Computed values

Formula  System  Method  Remark  Result
a free-standing (101) film of 8 cation layers cut from polar orthorhombic (Pca21) Hf0.5Zr0.5O2  polar axis c, Hf and Zr in alternate planes, with 3 NH3 taken up on each face per 37 Å² cell  one-shot HSE06 on r2SCAN+rVV10 orbitals and geometries  not checked against measurements; includes the effect of the field from its faces' net charge; the bare film is only metastable; it may have no barrier to the lower form; only metastable  energy change from the bare film (per NH3 taken up, negative if favorable) -0.882 eV
(101) surface of α-cristobalite SiO2 with 4.9 Q³ silanols/nm²  gain peak (mostly the O-H stretch of weakly hydrogen-bonded OH bonded to Si; the higher in wavenumber of 2 such) in the infrared difference spectrum (after less before, reacting groups only, field normal to the surface, 20 cm-1 line width) of the step La-O-H* + HfCl4 → La-O-HfCl3* + HCl (earlier: LaCp3 binds at O-H and loses Cp as CpH, then H2O replaces the grafted group's Cp with OH, releasing CpH (twice)), 1.6 nm² cell  r2SCAN+rVV10  not checked against measurements; other bonds also changed, which the equation doesn't show; the product may have lower forms  infrared intensity gained (per cell, as that of one line of the same height) 22 km/mol